Simulation summary

Within r²SCAN+rVV10, LiTlHgS2 (C2/m) is found to have a Li–S nearest-neighbor distance of 2.39 Å, a Hg–S nearest-neighbor distance of 2.45 Å and a Tl–S nearest-neighbor distance of 3.15 Å.
PuAgBr₆ (C2/m, no. 12) was studied in r²SCAN+rVV10, where its Ag–Br nearest-neighbor distance equals 2.65 Å and its Pu–Br nearest-neighbor distance equals 2.69 Å.